Simulation summary

* w-indium nitride, lithium on the indium site (Li_In): DFT-r2SCAN Bader charge of the Li atom in charge state +2 0.88 e